Calculated properties

When (Ga, Ta) co-doped monoclinic HfO2 (P21/c) with 12.5% Ga and 12.5% Ta on the cation sites (0 GPa, Hf24Ga4Ta4O64 quasirandom supercell, single configuration) is calculated with r2SCAN+rVV10, the mass density is 9.757 g/cc and the effective frequency of the polar phonons is 333 1/cm.